At the LDA level, polar orthorhombic Hf0.5Zr0.5O2 (space group 29) with cation-site Zn at 6.25% and compensating O vacancies on 3.12% of the O sublattice (zero stress, one Hf15Zr15Zn2O62 SQS supercell, coherent switching, oxygen moving across the cation planes, Pbcm pathway) (remark: the same calculation in r2SCAN+rVV10 missed its lab check; real films switch at far lower fields) shows an intrinsic coercive field for forward switching, from the steepest slope of the energy path of 21.7 MV/cm and an intrinsic coercive field from the maximum slope of the switching path, backward of 14.6 MV/cm.
At the r²SCAN+rVV10 level, polar o-phase ZrO2 with Ge on 6.25% of cation sites, the dopants occupying neighbouring cation planes one after another, perpendicular to the Pca2_1 c axis (free of stress, Zr30Ge2O64 per cell, coherent 180° polarization switching through the tetragonal (t) phase) (remark: this method missed its lab check; the path passes a structure below both polar states; real films switch at far lower fields) shows an intrinsic coercive field for forward switching, from the steepest slope of the energy path of 8.4 MV/cm and an intrinsic coercive field from the maximum slope of the switching path, backward of 8.3 MV/cm.
At the r²SCAN level, polar orthorhombic ZrO2 (space group 29) with cation-site Sr at 3.12% and compensating O vacancies on 1.56% of the O sublattice ((111) epitaxial film, biaxial strain of -2%, alloy modelled by one Zr31SrO63 SQS, spatially uniform switching by oxygen transit through the metal planes, via Pbcm) (remark: the same calculation in r2SCAN+rVV10 missed its lab check; real films switch at far lower fields) shows an intrinsic coercive field for forward switching, from the steepest slope of the energy path of 14.2 MV/cm and an intrinsic coercive field from the maximum slope of the switching path, backward of 15.9 MV/cm.
According to LDA, polar orthorhombic ZrO2 (space group 29) with cation-site In at 6.25% and compensating O vacancies on 1.56% of the O sublattice (zero external stress, single Zr30In2O63 SQS cell, concerted ferroelectric switching via tetragonal geometry) (remark: the same calculation in r2SCAN+rVV10 missed its lab check; real films switch at far lower fields) has an intrinsic coercive field for forward switching, from the steepest slope of the energy path of 7.6 MV/cm and an intrinsic coercive field from the maximum slope of the switching path, backward of 8.3 MV/cm.
According to PBEsol, Ce-substituted Pca2₁ ZrO2, 6.25% of cation sites (+3% biaxially strained (111) film, disorder represented by a single Zr30Ce2O64 SQS, concerted polarization flip along the tetragonal pathway) (remark: the same calculation in r2SCAN+rVV10 missed its lab check; probably an upper bound; the tetragonal structure is distorted; real films switch at far lower fields) has an intrinsic coercive field for forward switching, from the steepest slope of the energy path of 11.6 MV/cm and an intrinsic coercive field from the maximum slope of the switching path, backward of 5.6 MV/cm.
According to r²SCAN, polar orthorhombic ZrO2 (space group 29) with cation-site Ni at 6.25% and compensating O vacancies on 3.12% of the O sublattice (stress-free boundary conditions, one quasirandom Zr30Ni2O62 simulation cell, whole-cell polarization switching that swaps polar and spacer layers) (remark: the same calculation in r2SCAN+rVV10 missed its lab check; real films switch at far lower fields) has an intrinsic coercive field for forward switching, from the steepest slope of the energy path of 4.6 MV/cm and an intrinsic coercive field from the maximum slope of the switching path, backward of 3.9 MV/cm.
At the LDA level, Ti-substituted Pca2₁ Hf0.5Zr0.5O2, 6.25% of cation sites ((001) epitaxial film, biaxial strain of -1%, alloy modelled by one Hf15Zr15Ti2O64 SQS, spatially uniform switching by oxygen transit through the metal planes, via Pbcm) (remark: the same calculation in r2SCAN+rVV10 missed its lab check; real films switch at far lower fields) shows an intrinsic coercive field for forward switching, from the steepest slope of the energy path of 17.2 MV/cm and an intrinsic coercive field from the maximum slope of the switching path, backward of 17.3 MV/cm.
According to r²SCAN, Ti-substituted Pca2₁ HfO2, 6.25% of cation sites ((111)-oriented film at +2% epitaxial strain, biaxial, one Hf30Ti2O64 special quasirandom structure, uniform switching in which polar layers become spacers and vice versa) (remark: the same calculation in r2SCAN+rVV10 missed its lab check; real films switch at far lower fields) has an intrinsic coercive field for forward switching, from the steepest slope of the energy path of 6.8 MV/cm and an intrinsic coercive field from the maximum slope of the switching path, backward of 6.8 MV/cm.
According to r²SCAN+rVV10, polar orthorhombic Hf0.5Zr0.5O2 (space group Pca2₁) ((001)-oriented film at -1% epitaxial strain, biaxial, one Hf16Zr16O64 special quasirandom structure, uniform switching in which polar layers become spacers and vice versa) (remark: this method missed its lab check; real films switch at far lower fields) has an intrinsic coercive field for forward switching, from the steepest slope of the energy path of 15.5 MV/cm and an intrinsic coercive field from the maximum slope of the switching path, backward of 15.5 MV/cm.
At the r²SCAN level, wurtzite Al0.75Sc0.25N with 8.33% of the anions replaced by P (zero stress, single Al36Sc12P4N44 SQS, homogeneous polarization switching via the nonpolar h-BN-like phase) (remark: the same calculation in r2SCAN+rVV10 missed its lab check; real films switch at far lower fields) shows an intrinsic coercive field for forward switching, from the steepest slope of the energy path of 25.2 MV/cm and an intrinsic coercive field from the maximum slope of the switching path, backward of 22.8 MV/cm.
At the r²SCAN+rVV10 level, Sn-substituted Pca2₁ ZrO2, 3.12% of cation sites (zero external stress, single Zr31SnO64 SQS cell, concerted ferroelectric switching via tetragonal geometry) (remark: this method missed its lab check; real films switch at far lower fields) shows an intrinsic coercive field for forward switching, from the steepest slope of the energy path of 11.0 MV/cm and an intrinsic coercive field from the maximum slope of the switching path, backward of 10.3 MV/cm.
According to LDA, polar orthorhombic HfO2 (space group Pca2₁) ((011) film at 0% in-plane biaxial strain, single-domain switching, polar and nonpolar (spacer) layers trading places) (remark: the same calculation in r2SCAN+rVV10 missed its lab check; real films switch at far lower fields) has an intrinsic coercive field for forward switching, from the steepest slope of the energy path of 19.0 MV/cm and an intrinsic coercive field from the maximum slope of the switching path, backward of 19.0 MV/cm.
At the r²SCAN level, polar orthorhombic (Pca21) Hf0.5Zr0.5O2 with Ga on 6.25% of the cation sites and F on 3.12% of the anion sites (stress-free, one quasi-random Hf15Zr15Ga2O62F2 cell, uniform polarization reversal through the tetragonal structure) (remark: the same calculation in r2SCAN+rVV10 missed its lab check; the tetragonal structure is distorted; real films switch at far lower fields) shows an intrinsic coercive field for forward switching, from the steepest slope of the energy path of 12.9 MV/cm and an intrinsic coercive field from the maximum slope of the switching path, backward of 8.0 MV/cm.
According to PBEsol, polar orthorhombic HfO2 (space group 29) with cation-site Ba at 3.12% and compensating O vacancies on 1.56% of the O sublattice (0% biaxially strained (111) film, disorder represented by a single Hf31BaO63 SQS, concerted polarization flip along the tetragonal pathway) (remark: the same calculation in r2SCAN+rVV10 missed its lab check; the tetragonal structure is distorted; real films switch at far lower fields) has an intrinsic coercive field for forward switching, from the steepest slope of the energy path of 18.2 MV/cm and an intrinsic coercive field from the maximum slope of the switching path, backward of 7.9 MV/cm.
According to r²SCAN+rVV10, polar orthorhombic Hf0.5Zr0.5O2 (space group 29) with cation-site La at 6.25% and compensating O vacancies on 1.56% of the O sublattice (+1% biaxially strained (111) film, disorder represented by a single Hf15Zr15La2O63 SQS, concerted polarization flip along the tetragonal pathway) (remark: this method missed its lab check; the tetragonal structure is no minimum here, so the path may pass by others; real films switch at far lower fields) has an intrinsic coercive field for forward switching, from the steepest slope of the energy path of 10.1 MV/cm and an intrinsic coercive field from the maximum slope of the switching path, backward of 6.5 MV/cm.
At the r²SCAN+rVV10 level, polar orthorhombic (Pca21) Hf0.5Zr0.5O2 with Y on 6.25% of the cation sites and Ta on 6.25% of the cation sites (stress-free, one quasi-random Hf14Zr14Y2Ta2O64 cell, uniform polarization reversal with the polar and spacer layers swapping roles) (remark: this method missed its lab check; another path to the same state is lower; real films switch at far lower fields) shows an intrinsic coercive field for forward switching, from the steepest slope of the energy path of 14.4 MV/cm and an intrinsic coercive field from the maximum slope of the switching path, backward of 14.6 MV/cm.
According to r²SCAN+rVV10, polar orthorhombic (Pca21) Hf0.5Zr0.5O2 with Al on 6.25% of the cation sites, compensating vacancies on 1.56% of the O sites and uncompensated vacancies on 1.56% of the O sites (stress-free, one quasi-random Hf15Zr15Al2O62 cell, uniform polarization reversal with oxygen crossing the cation planes, through Pbcm) (remark: this method missed its lab check; real films switch at far lower fields) has an intrinsic coercive field for forward switching, from the steepest slope of the energy path of 16.2 MV/cm and an intrinsic coercive field from the maximum slope of the switching path, backward of 14.3 MV/cm.
At the r²SCAN+rVV10 level, polar orthorhombic (Pca21) ZrO2 with Y on 6.25% of the cation sites and Ta on 6.25% of the cation sites ((001) film at 0% biaxial strain, one quasi-random Zr28Y2Ta2O64 cell, uniform polarization reversal with the polar and spacer layers swapping roles) (remark: this method missed its lab check; real films switch at far lower fields) shows an intrinsic coercive field for forward switching, from the steepest slope of the energy path of 9.1 MV/cm and an intrinsic coercive field from the maximum slope of the switching path, backward of 9.6 MV/cm.
At the r²SCAN level, wurtzite AlN alloyed with Mg and Si at 16.7% and 16.7% of the cation sites, respectively (zero stress, single Al32Mg8Si8N48 SQS, homogeneous polarization switching via the nonpolar h-BN-like phase) (remark: the same calculation in r2SCAN+rVV10 missed its lab check; real films switch at far lower fields) shows an intrinsic coercive field for forward switching, from the steepest slope of the energy path of 34.7 MV/cm and an intrinsic coercive field from the maximum slope of the switching path, backward of 33.9 MV/cm.
According to LDA, polar orthorhombic ZrO2 (space group 29) with cation-site Sc at 6.25% and compensating O vacancies on 1.56% of the O sublattice (-2% biaxially strained (111) film, disorder represented by a single Zr30Sc2O63 SQS, concerted polarization flip along the tetragonal pathway) (remark: the same calculation in r2SCAN+rVV10 missed its lab check; probably an upper bound; real films switch at far lower fields) has an intrinsic coercive field for forward switching, from the steepest slope of the energy path of 8.5 MV/cm and an intrinsic coercive field from the maximum slope of the switching path, backward of 10.2 MV/cm.
At the LDA level, polar orthorhombic (Pca21) HfO2 with Sn on 3.12% of the cation sites and uncompensated vacancies on 3.12% of the O sites (stress-free, one quasi-random Hf31SnO62 cell, uniform polarization reversal through the tetragonal structure) (remark: the same calculation in r2SCAN+rVV10 missed its lab check; real films switch at far lower fields) shows an intrinsic coercive field for forward switching, from the steepest slope of the energy path of 14.4 MV/cm and an intrinsic coercive field from the maximum slope of the switching path, backward of 14.2 MV/cm.
According to r²SCAN, polar orthorhombic ZrO2 (space group 29) with cation-site Gd at 6.25% and compensating O vacancies on 1.56% of the O sublattice (0% biaxially strained (001) film, disorder represented by a single Zr30Gd2O63 SQS, concerted polarization flip along the tetragonal pathway) (remark: the same calculation in r2SCAN+rVV10 missed its lab check; real films switch at far lower fields) has an intrinsic coercive field for forward switching, from the steepest slope of the energy path of 5.9 MV/cm and an intrinsic coercive field from the maximum slope of the switching path, backward of 4.2 MV/cm.
At the PBEsol level, polar orthorhombic (Pca21) ZrO2 with La on 6.25% of the cation sites, Ce on 3.12% of the cation sites and compensating vacancies on 1.56% of the O sites (stress-free, one quasi-random Zr29La2CeO63 cell, uniform polarization reversal with the polar and spacer layers swapping roles) (remark: the same calculation in r2SCAN+rVV10 missed its lab check; real films switch at far lower fields) shows an intrinsic coercive field for forward switching, from the steepest slope of the energy path of 6.4 MV/cm and an intrinsic coercive field from the maximum slope of the switching path, backward of 4.8 MV/cm.
At the r²SCAN level, Ti-substituted Pca2₁ HfO2, 12.5% of cation sites (zero stress, one Hf28Ti4O64 SQS supercell, coherent switching, oxygen moving across the cation planes, Pbcm pathway) (remark: the same calculation in r2SCAN+rVV10 missed its lab check; real films switch at far lower fields) shows an intrinsic coercive field for forward switching, from the steepest slope of the energy path of 15.9 MV/cm and an intrinsic coercive field from the maximum slope of the switching path, backward of 15.8 MV/cm.